DFT results

Crystal	System	Method	Remark	Shortest nonbonded distance from adsorbate H to surface In [Å]	Largest change in Ge-H bond length on adsorption [Å]
GeH4 adsorbate on bixbyite In2O3(111) bearing 3.4 bridging F per nm² from fluorination	non-dissociative adsorption, θ = 0.56 nm⁻²	r²SCAN+rVV10	at best metastable, as a reacted form is lower in r2SCAN+rVV10	2.55	0.011